DFT results

We ran ωB97M-V//r2SCAN+rVV10 on the ligand transfer F* + GaCl3 → Cl* + GaFCl2, which hands Cl to a top Ga atom (originally bonded to 3 F and 2 O) on fluorinated beta-Ga$_2$O$_3$(010), 11.6 F/nm² (1.37 nm² cell) (remark: r2SCAN+rVV10 missed its lab check on barriers; a higher saddle may lie on the way; a lower path may exist; the ligand ends on another atom; the surface is metastable, as it has a lower form) and found that its E$_a$,overall (largest rise from any state to a later one, incl. desorption) is 1.90 eV.
We ran BEEF-vdW on rescaled rev-vdW-DF2 geometries on nitrogen ingress at the (111) face of rhodium (the most weakly bound atom of an adsorbed layer of 5.3 N atoms/nm² (3 per cell), with the others left on the surface, from its most stable site up to 2.15 Å deep to that 2.15 to 4.3 Å deep) (remark: not checked against measurements) and found that its overall activation barrier E$_a$ (not ZPE-corrected) is 1.92 eV.